Computed values

r²SCAN run on cubic Si in No. 227, interstitial Mg at the 90° Shockley partial, Burgers vector 1/6⟨112⟩, line along ⟨110⟩, glide plane (111), core structure: glide set, with the single-period reconstruction, one defect per 15.4 Å of line (remark: not checked against measurements) finished: transition level above the bulk valence band (+2/+1, at the core) = 0.21 eV, transition level above the bulk valence band (+2/+1, in the bulk) = 0.58 eV
HSE06 on r²SCAN geometries run on cubic gallium phosphide GaP in No. 216, Si on P's site at the Ga core of the 90° Shockley partial, Burgers vector 1/6⟨112⟩, line along ⟨110⟩, glide plane (111), core structure: glide set, with the double-period reconstruction, one defect per 15.4 Å of line (remark: not checked against measurements; includes the potential of a charged line, which depends on the cell) finished: transition level above the bulk valence band (+1/-1, at the core) = 1.13 eV
r²SCAN run on hexagonal aluminum nitride AlN in No. 186, interstitial N at the threading edge (a-type) dislocation, Burgers vector 1/3⟨11-20⟩, line along [0001], glide plane (1-100), core structure: 4 ring, one defect per 10.0 Å of line (remark: not checked against measurements) finished: transition level above the bulk valence band (+3/+2, at the core) = 0.65 eV, transition level above the bulk valence band (+2/+1, at the core) = 0.67 eV, transition level above the bulk valence band (+1/0, at the core) = 0.95 eV, transition level above the bulk valence band (0/-1, at the core) = 1.40 eV, transition level above the bulk valence band (+1/0, in the bulk) = 1.67 eV, transition level above the bulk valence band (0/-1, in the bulk) = 2.13 eV
r²SCAN run on cubic indium phosphide InP in No. 216, O on P's site at the P core of the perfect 60° dislocation, Burgers vector 1/2⟨110⟩, line along ⟨110⟩, glide plane (111), core structure: glide set, with a 5/7 ring and a single period, one defect per 16.7 Å of line (remark: not checked against measurements) finished: transition level above the bulk valence band (+1/0, in the bulk) = 0.87 eV
r²SCAN run on hexagonal gallium nitride GaN in No. 186, F on N's site at the perfect basal screw dislocation, Burgers vector 1/3⟨11-20⟩, line along ⟨11-20⟩, core structure: shuffle set, in the middle of a six-membered ring, one defect per 12.7 Å of line (remark: not checked against measurements) finished: transition level above the bulk valence band (+2/0, at the core) = 1.50 eV, transition level above the bulk valence band (+2/0, in the bulk) = 2.11 eV
r²SCAN run on cubic gallium antimonide GaSb in No. 216, B on Ga's site at the Sb core of the 90° Shockley partial, Burgers vector 1/6⟨112⟩, line along ⟨110⟩, glide plane (111), core structure: glide set, with the double-period reconstruction, one defect per 17.3 Å of line (remark: not checked against measurements) finished: transition level above the bulk valence band (0/-2, at the core) = 0.19 eV
HSE06 on r²SCAN geometries run on cubic SiC in No. 216, interstitial Si at the C core of the 90° Shockley partial, Burgers vector 1/6⟨112⟩, line along ⟨110⟩, glide plane (111), core structure: glide set, with the double-period reconstruction, one defect per 12.3 Å of line (remark: not checked against measurements; an electronic state is unsure) finished: transition level above the bulk valence band (+2/0, in the bulk) = 1.85 eV
r²SCAN run on cubic gallium arsenide GaAs in No. 216, interstitial Li at the perfect screw dislocation, Burgers vector 1/2⟨110⟩, line along ⟨110⟩, core structure: glide set, reconstructed with a double period, one defect per 16.0 Å of line (remark: not checked against measurements) finished: transition level above the bulk valence band (+1/0, at the core) = 0.32 eV, transition level above the bulk valence band (0/-1, at the core) = 0.58 eV
r²SCAN run on cubic cadmium telluride CdTe in No. 216, Sn on Cd's site at the Te core of the 30° Shockley partial, b = (1/6)⟨112⟩, line along ⟨110⟩, gliding on (111), most stable core structure found, 18.5 Å of dislocation line per defect (remark: not checked against measurements) finished: transition level above the bulk valence band (+2/+1, in the bulk) = 0.38 eV, transition level above the bulk valence band (+1/0, in the bulk) = 0.69 eV
HSE06 on r²SCAN geometries run on cubic aluminum arsenide AlAs in No. 216, Zn on Al's site at the Al core of the 90° Shockley partial, Burgers vector 1/6⟨112⟩, line along ⟨110⟩, glide plane (111), core structure: glide set, with the double-period reconstruction, one defect per 16.1 Å of line (remark: not checked against measurements; includes the potential of a charged line, which depends on the cell) finished: transition level above the bulk valence band (+1/-1, at the core) = 1.52 eV